Crystal, Space group, Functional, States at Fermi level with spin-orbit coupling [per eV per atom]
La2Ag3Sn6, Cmcm, r2SCAN, 0.38
Ba6PS2At3, C2/m, r2SCAN+rVV10, 0.46
tetragonal PtCu12Au3, #123, r2SCAN, 0.23
orthorhombic BaPd5Bi3, #63, r2SCAN, 0.43
tetragonal Ce2Pt2Pb, #127, r2SCAN, 1.11
rhombohedral Na2Li5Sn4, #166, r2SCAN, 0.21
orthorhombic La3Sb2Se, #71, r2SCAN+rVV10, 0.34
orthorhombic ScMg2Au, #63, r2SCAN, 0.62